Calculated properties

formula  space group  system  theory  result
Ti2SnSe6  P-31m  on the lattice of Hf2SnSe6  r2SCAN+D3(BJ)  density of electronic states g(E) within roughly 0.2 eV on either side of the Fermi level 0.221 states/eV per atom; G_Hill 11.57 GPa; VRH-averaged elastic modulus E 28.53 GPa; C11 73.40 GPa; C12 27.42 GPa; C13 5.50 GPa
ReSn2S2Se4  #156  -  r2SCAN+rVV10  density of electronic states g(E) within roughly 0.2 eV on either side of the Fermi level 0.307 states/eV per atom
In4AlPSb4  #160  -  GGA-PBEsol  density of electronic states g(E) within roughly 0.2 eV on either side of the Fermi level 0.042 states/eV per atom
WIr5  #38  +2.4% biaxial strain in (100), no Poisson relaxation  GGA-PBEsol  density of electronic states g(E) within roughly 0.2 eV on either side of the Fermi level 0.826 states/eV per atom; strain energy 41.36 meV/atom; average in-plane stress (σ_xx + σ_yy)/2 (tensile > 0) 18.19 GPa